Computed values

When ScInAl₂N₄ (space group P2/m, monoclinic) is calculated with DFT-PBEsol, the E_form is -1.07 eV/atom.
When ScGaN₂ (space group R3̄m, rhombohedral) is calculated with DFT (LDA), the E_form is -1.32 eV/atom.
When K₄Na₂PAs (space group P6̄m2, hexagonal) is calculated with DFT-HSE06 (remark: without LO-TO splitting), the highest optical phonon frequency at Γ is 170 cm-1.
We ran DFT-HSE06 on LaGaOTe₂ (space group Pca2₁, orthorhombic) and found that its computed direct band gap is 1.327 eV.